{"formula": "beta-Si3N4", "sg": "No. 176", "case": "interstitial Pt atom", "xc": "HSE06", "distance from the Pt atom to its nearest neighbour, N (charge +2) [Å]": 2.40, "distance from the Pt atom to its nearest neighbour, N (charge +1) [Å]": 2.37, "distance from the Pt atom to its nearest neighbour, N (charge 0) [Å]": 2.36, "distance from the Pt atom to its nearest neighbour, Si (charge -2) [Å]": 2.47}